Calculations on orthorhombic perovskite SrNbO$_3$(101) on cubic CoAl(110), lattice match 4 with r²SCAN+rVV10 yield a work of separation of 2.86 J/m², a shortest interatomic distance across the interface of 2.03 Å and a contact potential difference of -2.76 eV.